{"formula": "Cs3RbBr2I2", "sg": "R-3m", "case": "neutral vacant I site, periodic cell with 32 atoms", "xc": "PBE0", "calculated widest gap near the Fermi level [eV]": 4.032, "calculated gap between filled and empty levels [eV]": 0.994, "net spin moment of the cell [μB]": 1, "largest spin moment on one atom [μB]": 0.018}